{"formula": "strontium astatide", "sg": "P-3m1, No. 164", "xc": "DD-RSH-CAM", "calculated E_gap [eV]": 4.73}
{"formula": "ZrRuSi (zirconium ruthenium silicide)", "sg": "P-62m, No. 189", "experiment": "band gap = 0 eV (Fe2P type, a metal, no gap)", "xc": "PBEsol+DMFT", "calculated E_gap [eV]": 0.00}
{"formula": "Be2ZnHg5S8 (beryllium zinc mercury sulfide)", "sg": "C2, No. 5", "xc": "MACE-MPA-0 (machine-learned potential)", "frequency of the lowest Γ-point optical mode (negative values denote imaginary frequencies) [cm⁻¹]": 29.97}
{"formula": "Y-Hf compound Y4Hf3", "sg": "I4/mmm, No. 139", "xc": "HSE", "remark": "doubtful: it relaxed to a cell whose proportions differ from the given one's by over 8%", "formation energy from the elements [eV per atom]": 0.16}
{"formula": "Ca2ZnTe3 (calcium zinc telluride)", "sg": "Immm, No. 71", "xc": "HSE", "electron band mass [m_e]": 0.86}
{"formula": "SnZrO3 (tin zirconium oxide)", "sg": "Amm2, No. 38", "xc": "HSE06+BSE", "reflectance R at λ = 589 nm [%]": 20.40, "n at 589 nm": 2.647}
{"formula": "Co4ZnSi3 (cobalt zinc silicide)", "sg": "R3, No. 146", "case": "under biaxial strain of -2.4% in the (0001) plane", "xc": "GGA-PBEsol", "mean atomic volume [Å^3/atom]": 10.6}
{"formula": "In5Ga3Se8 (indium gallium selenide)", "sg": "Pm, No. 6", "xc": "GW (G0W0@PBEsol)", "calculated lowest direct bandgap [eV]": 1.556}
{"formula": "Ir2GaB2 (iridium gallium boride)", "sg": "I4/mmm, No. 139", "xc": "OFR2", "DOS within ~0.2 eV of E_F [states/eV per atom]": 0.408}
{"formula": "HfSeSnTe3", "sg": "Pm, No. 6", "xc": "rVV10", "remark": "without LO-TO splitting", "highest phonon wavenumber at q = 0 (without LO–TO splitting) [cm⁻¹]": 192}
{"formula": "Au-Ag compound Au7Ag2", "sg": "P-31m, No. 162", "xc": "GGA-PBEsol", "mean atomic volume [Å^3/atom]": 16.9}
{"formula": "Mn-Fe-Pt-Ni compound Mn2Fe2PtNi3", "sg": "C2/m, No. 12", "xc": "PET-OMat-S (machine-learned potential)", "Hill shear modulus [GPa]": 61.34, "Young's modulus (Voigt–Reuss–Hill average) [GPa]": 154.9, "maximum zone-centre vibrational frequency of the computational cell [cm⁻¹]": 312.0, "polycrystalline Poisson's ratio ν (Hill average)": 0.263, "polycrystalline longitudinal elastic wave velocity v_l [km s⁻¹]": 4.369, "transverse acoustic velocity v_T in polycrystalline form [km s⁻¹]": 2.477}
{"formula": "W3MoS8 (tungsten molybdenum sulfide)", "sg": "Imm2, No. 44", "xc": "GFN1-xTB (tight binding)", "remark": "doubtful: it relaxed to a cell whose proportions differ from the given one's by over 8%", "electron band mass [m_e]": 0.82}
{"formula": "Ba3Bi2O7 (barium bismuth oxide)", "sg": "I4/mmm, No. 139", "case": "under biaxial strain of +3% in the (001) plane", "xc": "WC", "DOS within ~0.4 eV of E_F [states/eV per atom]": 0.157}
{"formula": "CaPPd2Si", "sg": "I4mm, No. 107", "xc": "HSE", "DOS within ~0.2 eV of E_F [states/eV per atom]": 0.307}
{"formula": "W2TiMoTe8 (tungsten titanium molybdenum telluride)", "sg": "P3m1, No. 156", "case": "uniaxial [1-100] strain of +1.6%", "xc": "r2SCAN+rVV10", "mean atomic volume [Å^3/atom]": 26.6}
{"formula": "Al8CN4S2Si", "sg": "Amm2, No. 38", "xc": "r²SCAN", "mean atomic volume [Å^3/atom]": 13.8}
{"formula": "Ba-Pd-Bi compound BaPdBi2", "sg": "Cmcm, No. 63", "case": "in the BaPdSb2 lattice", "xc": "r²SCAN", "mean NN distance [Å]": 2.916, "mean distance between the Bi site and its first-shell neighbors [Å]": 2.795}
{"formula": "Pb2Sn3O8 (lead tin oxide)", "sg": "C2/m, No. 12", "xc": "GGA-PBEsol", "remark": "without LO-TO splitting", "highest phonon wavenumber at q = 0 (without LO–TO splitting) [cm⁻¹]": 582}
{"formula": "RuFeZn4", "sg": "Pmmm", "xc": "r2SCAN-L", "magnetization M [Bohr magnetons per atom]": 0.35}
{"formula": "Ca2CoCuO4 (calcium cobalt copper oxide)", "sg": "Immm, No. 71", "case": "Immm ordered phase, 50% dissimilar pairs", "xc": "r2SCAN+rVV10", "remark": "doubtful: it includes the strain energy of another functional's geometry", "energy relative to the Cmmm ordering [meV per atom]": 7.182}
{"formula": "PbCd2ZnSe4 (lead cadmium zinc selenide)", "sg": "Cm, No. 8", "xc": "SCAN+rVV10", "hole conductivity effective mass (directional harmonic mean) [m_e]": 0.465}
{"formula": "Co-Pt-Ni compound Co3PtNi4", "sg": "Cm, No. 8", "xc": "GGA-PBEsol", "crystallographic density D_x [g/cm^3]": 11.31, "mean NN distance [Å]": 2.445, "lattice constant a [Å]": 16.30, "lattice parameter b [Å]": 2.530, "length of lattice vector c [Å]": 4.335, "conventional unit-cell parameter β [°]": 94.94}
{"formula": "ZnGa2S2TeSe", "sg": "P1", "case": "-0.8% uniaxial strain along [001]", "xc": "HSE", "lattice constant a [Å]": 5.588, "lattice parameter b [Å]": 5.611, "length of lattice vector c [Å]": 6.538, "crystallographic density D_x [g/cm^3]": 4.638, "mean NN distance [Å]": 2.367, "shortest Ga–neighbor distance in the first coordination shell [Å]": 2.294}